crystal  space group  theory  result
monoclinic GaSn2Sr  C2/c, #15  DFT-r2SCAN  L* 83; a* coordinate in CIELAB color space -1; b* (CIELAB color) -1; C* value in CIELAB color space 1
cubic AlO2Rb  Fd-3m, #227  DFT-r2SCAN  4p-projected electron count per Rb site in the occupied bands 5.9; rubidium 4p band centre (filled states only, valence band top at zero) -10.42 eV; 3p-projected electron count per Al site in the occupied bands 0.8; aluminum 3p band centre (filled states only, valence band top at zero) -2.98 eV; 2p-projected electron count per O site in the occupied bands 5.3; oxygen 2p band centre (filled states only, valence band top at zero) -1.96 eV
La2CuP2O  C2/m  DFT-r2SCAN  ∂E_g/∂p -0.3 meV/GPa; calculated bandgap volume deformation potential α_V 0.03 eV; calculated volume deformation potential of the minimum direct band gap -0.17 eV; inverse volume compressibility 89.8 GPa
tetragonal H4O9P2V  P4/ncc, #130  r2SCAN+U shifted to the HSE06 gap  E_onset (direct absorption, α = 1/μm) 6.17 eV; calculated offset of the absorption onset above the band gap 2.04 eV; E_onset (direct absorption, α = 10/μm) 6.26 eV; coefficient of direct absorption for 589 nm light 0.00 per μm; ideal solar cell efficiency for a 0.5 μm thick absorber with direct absorption only 0.0 %
monoclinic HfPu2Rb2Se6  C2/m, #12  r2SCAN+rVV10  E_f -1.74 eV/atom
Sr2FeSbO6  P-1  r2SCAN+U  absolute value of the spin moment μ_S at the Fe site (SOC included) 4.01 μB
orthorhombic B4NiTm  Pbam, #55  DFT-r2SCAN  interband part of Im ε(ω) at a photon energy of 0.5 eV 51; interband part of Im ε(ω) at a photon energy of 0.75 eV 41; interband part of Im ε(ω) at a photon energy of 1 eV 24; interband part of Im ε(ω) at a photon energy of 1.25 eV 17; interband part of Im ε(ω) at a photon energy of 1.5 eV 13; interband part of Im ε(ω) at a photon energy of 2 eV 12
monoclinic Ac2PuS6Tl3  C2/m, #12  r2SCAN+rVV10  average QTAIM atomic volume of Tl 31.8 Å^3; average QTAIM atomic volume of Ac 24.8 Å^3; average QTAIM atomic volume of Pu 20.9 Å^3; average QTAIM atomic volume of S 31.3 Å^3
orthorhombic Au9Ca2Ga3  C222, #21  DFT-r2SCAN  interband part of Im ε(ω) at a photon energy of 3 eV 7.9; interband part of Im ε(ω) at a photon energy of 5 eV 5.5
orthorhombic La4O8Si  Pnma, #62  DFT-r2SCAN  hole effective mass along the c axis 1.3 m_0; b-axis hole mass m_h,b 4.2 m_0
orthorhombic Cu2InPd3  Cmmm, #65  DFT-r2SCAN  interband part of Im ε(ω) at a photon energy of 0.5 eV 34; interband part of Im ε(ω) at a photon energy of 0.75 eV 20; interband part of Im ε(ω) at a photon energy of 1 eV 21; interband part of Im ε(ω) at a photon energy of 1.25 eV 21; interband part of Im ε(ω) at a photon energy of 1.5 eV 19; interband part of Im ε(ω) at a photon energy of 2 eV 16
Ga2AlCrO6  R3  r2SCAN+U  Cr quadrupolar coupling magnitude 0.550 MHz; highest nuclear quadrupole resonance frequency of chromium 0.275 MHz
triclinic AmN2O2Si2  P1, #1  DFT-r2SCAN  N_v at 300 K 2.6e+21 cm^-3; VB1–VB2 splitting in the spin channel of the VBM 0.00 eV
hexagonal MoSe4Te4W3  P-6m2, #187  DFT-HSE06  calculated bandgap 0.64 eV
monoclinic As2GeLa6Se3  C2/m, #12  r2SCAN+rVV10  Fermi-level density of states 0.33 per eV per atom
trigonal AlInO6W  P-31c, #163  DFT-r2SCAN  5s-projected electron count per In site in the occupied bands 0.5; indium 5s band centre (filled states only, valence band top at zero) -5.09 eV; 5p-projected electron count per In site in the occupied bands 0.7; indium 5p band centre (filled states only, valence band top at zero) -3.58 eV; 3p-projected electron count per Al site in the occupied bands 0.6; aluminum 3p band centre (filled states only, valence band top at zero) -3.78 eV
trigonal AgNiSb2  P-3m1, #164  DFT-r2SCAN  spectral width of the hyperbolic regime 0.00 eV; average interband dielectric loss factor ε″ over the 800–2500 nm band 30
hexagonal Ni3Si  P63/mmc, #194  DFT-r2SCAN  L* 81; a* coordinate in CIELAB color space 2; b* (CIELAB color) 3; C* value in CIELAB color space 3
orthorhombic CuMnNpS4  Imma, #74  DFT-HSE06  calculated bandgap 0.00 eV
orthorhombic Ca4CuPd3  Pmm2, #25  DFT-r2SCAN  first-neighbor distance r(Pd–Cu) 2.56 Å; nearest-neighbour Pd–Pd distance 2.76 Å; first-neighbor distance r(Ca–Pd) 2.99 Å
RbTl(SeH)2  I4/m  r2SCAN+rVV10  E_f -0.54 eV/atom
monoclinic Ca2O6ReTi  P21/m, #11  r2SCAN+U  electron effective mass m_n* (density of states) 4.4 m_0; effective density of states for electrons at T = 300 K 2.3e+20 cm^-3; spacing of the two lowest conduction bands in the spin channel of the CBM 0.00 eV; m_h* 3.0 m_0; m*_DOS,h 8.6 m_0; N_v at 300 K 6.4e+20 cm^-3
hexagonal La5Pb3S  P63/mcm, #193  DFT-r2SCAN  bulk resistivity times mean free path along the axis where the product is largest 83.9 ×10⁻¹⁶ Ω m²; current spin polarization 71 %
tetragonal AlCdCrS4  P4122, #91  DFT-r2SCAN  E_hull 6 meV/atom; cohesion energy 3.93 eV/atom; density ρ 3.90 g/cm3
monoclinic CsFeLuSe3  P21/m, #11  r2SCAN+rVV10  average QTAIM atomic volume of Cs 37.1 Å^3; average QTAIM atomic volume of Lu 14.4 Å^3; average QTAIM atomic volume of Fe 13.4 Å^3; average QTAIM atomic volume of Se 35.8 Å^3
cubic AuLaSn  F-43m, #216  r2SCAN shifted to the HSE06 gap  zero-frequency electronic refractive index 4.53; electronic contribution to the dielectric constant 20.5; refractive index at 589 nm 4.52; E_onset (direct absorption, α = 1/μm) 0.90 eV; calculated offset of the absorption onset above the band gap 0.57 eV; E_onset (direct absorption, α = 10/μm) 1.35 eV
orthorhombic AuIn2Pt2  Immm, #71  DFT-r2SCAN  Fermi-level density of states 0.34 per eV per atom
C9H13NO6S  P21  DFT-HSE06  calculated E_g (direct) 5.36 eV; bandgap calculated with spin–orbit coupling (SOC) 5.34 eV
tetragonal SiTeTh  I4/mmm, #139  r2SCAN+rVV10  Fermi-level density of states 0.20 per eV per atom
trigonal Ba3BiO9Ru2  P-3m1, #164  DFT-r2SCAN  4d-projected electron count per Ru site in the occupied bands 5.7; occupied Ru 4d band centre relative to E_F -4.25 eV; 2p-projected electron count per O site in the occupied bands 5.0; occupied O 2p band centre relative to E_F -3.67 eV
triclinic C10H8N2O6V2Zn  P-1, #2  r2SCAN+rVV10  calculated E_g (direct) 2.74 eV
tetragonal CNiPtY2  P4/mmm, #123  DFT-r2SCAN  reflectivity (450 nm) 48 %; reflectivity (550 nm) 51 %; reflectivity (633 nm) 52 %; reflectivity (650 nm) 51 %